DFT results

compound & system & functional & highest harmonic wavenumber [cm-1] \\
\hline
[Al(C$_{9}$H$_{6}$NO)(H$_{2}$O)$_{4}$]2+ (solvent: water) & octahedral, singlet, ligand bound by 1 phenolic O and 1 ring N; ligand, in any protonation state: 8-hydroxyquinolinate & B3LYP-D4/C-PCM with no outer waters & 3813 \\
[MoOF(OH)$_{3}$(H$_{2}$O)]− in water & distorted octahedral, S = 1/2 & B3LYP-D4/C-PCM with no outer waters & 3843 \\
[Ce(C$_{7}$H$_{5}$O$_{2}$)(H$_{2}$O)$_{7}$]2+ (solvent: water) & capped square antiprismatic, doublet, ligand bound by 2 carboxyl O; ligand, in any protonation state: benzoate & B3LYP-D4/C-PCM with no outer waters & 3842 \\
neutral complex [Ga(C$_{2}$H$_{3}$O$_{2}$)$_{3}$(H$_{2}$O)$_{3}$] in water & octahedral, singlet, ligand bound by 3 carboxyl O; ligand, in any protonation state: acetate & B3LYP-D4/C-PCM with no outer waters & 3777 \\